Computed values

| crystal | symmetry | system | functional | remark | result |
|---|---|---|---|---|---|
| dissociative ionization of gas-phase SiH3(NiPr2) by electron impact to give SiH2(NiPr2)⁺ + H + 2e⁻ | - | - | CCSD(T)//ωB97X-D3(BJ) | not checked against measurements | thermochemical reaction threshold ΔE(0 K) 9.74 eV |
| germanium (Ge) | P63/mmc, No. 194 | slip by 1/3[-12-10] on the (10-10) plane, glide plane in the 2.31 Å interlayer gap | r2SCAN | - | length of the slip vector, b 3.997 angstrom |
| (111) face of face-centered cubic rhodium with 0.25 monolayer of rhodium adsorbed at random lattice positions | - | mean over 2 configurations, 100 Å² surface unit cell | r²SCAN + Boltzmann transport | this method missed its lab check | drift-momentum loss fraction 1 − p on electron scattering (specular = 0) 0.878; surface-scattering contribution to the resistivity–thickness product per surface, thick-film limit 4.56 μΩ cm nm |
| indium gallium zinc oxide (ZnInGaO4) | R3m, No. 160 | Y-on-Ga substitution (Y_Ga), ordered structure, neutral charge state, defect concentration 1×10²⁰ cm⁻³ | HSE06 (partly with r²SCAN force constants) + T-matrix and Boltzmann transport | the same calculation in r2SCAN missed its lab check; the real, disordered material conducts heat much less well | κ_lat perpendicular to c at 300 K 25.2 W m-1 K-1; c-axis lattice thermal conductivity κL at 300 K 18.6 W m-1 K-1 |